Calculated properties

We ran r2SCAN+U shifted to the HSE06 gap on CaMnF5 [C2/c, #15] and found that its direct absorption edge (α = 1 μm⁻¹) is 4.01 eV, its calculated absorption onset relative to the band gap is 0.15 eV, its direct absorption edge (α = 10 μm⁻¹) is 6.62 eV, its direct contribution to the absorption coefficient at 589 nm is 0.00 per μm and its η_max of an ideal 0.5 μm thick solar cell (direct transitions only) is 0.0 %.
When Na4HgPt3O8 [C2/m, #12] is calculated with r2SCAN meta-GGA, the ΔH_f is -1.07 eV per atom.
When Hf4Ir3Cu [Pmm2, #25] is calculated with r2SCAN meta-GGA, the Hf 5d contribution to N(E_F) in states per eV per Hf atom is 0.68, the Ir 5d contribution to N(E_F) in states per eV per Ir atom is 0.20 and the Cu 3d contribution to N(E_F) in states per eV per Cu atom is 0.067.
We ran r2SCAN shifted to the HSE06 gap on KNa2ZrF8 [P2/m, #10] and found that its index of refraction at 589 nm for light polarized 6° from the c-axis is 1.39, its b-axis refractive index at 589 nm is 1.40 and its refractive index at 589 nm for light polarized almost perpendicular to the bc plane is 1.58.